DFT results

rSCAN run on Y4Cu2LiAgC2 (space group I4/mmm, no. 139) (remark: doubtful: it includes the strain energy of another functional's geometry) finished: energy of mixing from Y2CuAgC and Y2CuLiC in the P4/mmm structure = -5.111 meV/atom